Simulation summary

Cd2P2Se6 (R-3) was studied in r²SCAN+rVV10, where its VB1–VB2 splitting at the VBM equals 0.59 eV, its minimum energy separation to the next conduction band for states near the CBM equals 0.80 eV, its smallest separation ΔE_min to the next band for near-edge hole states equals 0.25 eV and its average in-plane hole effective mass equals 0.62 m_e.